Simulation summary

With r2SCAN+rVV10, we obtain for Zr4TiTe8 [R-3m, #166] a heat of formation of -1.00 eV/atom.